Q: What does DFT-r2SCAN give for the SnSi₅ (010) surface in Imm2, #44 (17.8 Å thick hydrogen-passivated film)?
A: The CBM depth below vacuum is 3.65 eV.

Q: What does DFT (LDA) give for a 2D form of ordered AlSe₀.₅S₀.₅ in R3m, #160 (1L)?
A: The CBM depth below vacuum is 4.25 eV.